First-principles data

PBEsol predicts that boundary diffusion of the substitutional-W/Al-site-vacancy pair along the Σ3 (112) symmetric tilt boundary with [1-10] tilt axis in CsCl-type IrAl (remark: not checked against measurements; may depend on the cell's width; not relaxed in its magnetic state) has a defect segregation energy, E_seg, from the IrAl bulk to the boundary (negative for attraction) of -0.77 eV.